Simulation summary

According to HSE06, Rh2PdLi2O6 (C2/m) has a theoretical minimum vertical gap between the valence and conduction bands of 2.00 eV and a bandgap calculated with spin–orbit coupling (SOC) of 1.94 eV.